At the r2SCAN level, the (321) facet of Al4 Pd4 Pt5 in I4/m, no. 87 shows an energy of fluorine adsorption with the regularized-restored SCAN (r²SCAN) functional of -1.346 eV.

According to r2SCAN, the (102) surface of CoIr3 in P4/mmm (slab: large) has an energy of fluorine adsorption with the regularized-restored SCAN (r²SCAN) functional of -0.221 eV.

At the r2SCAN level, the (150) facet of Hf1 N1 Ti1 Zn1 in Cmcm, no. 63 shows an energy of fluorine adsorption with the regularized-restored SCAN (r²SCAN) functional of -2.376 eV.

At the r2SCAN level, the (010) facet of Cu3 Th1 in Cmcm, no. 63 shows an energy of fluorine adsorption with the regularized-restored SCAN (r²SCAN) functional of -2.846 eV.

At the r2SCAN level, the (130) facet of O1 Si1 Ti3 in Cmcm, no. 63 shows an energy of fluorine adsorption with the regularized-restored SCAN (r²SCAN) functional of -2.86 eV.

At the r2SCAN level, the (0001) facet of Zr2AlN MAX phase (slab: large) shows an energy of fluorine adsorption with the regularized-restored SCAN (r²SCAN) functional of -3.128 eV.

According to r2SCAN, the (10-11) facet of Co15 Ti2 Y2 in R-3m, no. 166 has an energy of fluorine adsorption with the regularized-restored SCAN (r²SCAN) functional of -1.972 eV.

At the r2SCAN level, the (0001) facet of Be2 Er3 Ni7 in R-3m, no. 166 shows an energy of fluorine adsorption with the regularized-restored SCAN (r²SCAN) functional of -2.703 eV.

According to r2SCAN, the (110) facet of Co3 Ni1 Zr4 in Im-3m, no. 229 (slab: large) has an energy of fluorine adsorption with the regularized-restored SCAN (r²SCAN) functional of -2.572 eV.

According to r2SCAN, the (10-10) facet of Re3 V1 Zr2 in P6_3/mmc, no. 194 (slab: large) has an energy of fluorine adsorption with the regularized-restored SCAN (r²SCAN) functional of -2.52 eV.

According to r2SCAN, the (01-11) facet of As2 Ni1 Ti1 in P-3m1, no. 164 (slab: large) has an energy of fluorine adsorption with the regularized-restored SCAN (r²SCAN) functional of -1.318 eV.

At the r2SCAN level, the (0001) surface of alpha-Ta2C in P-3m1 shows an energy of fluorine adsorption with the regularized-restored SCAN (r²SCAN) functional of -2.068 eV.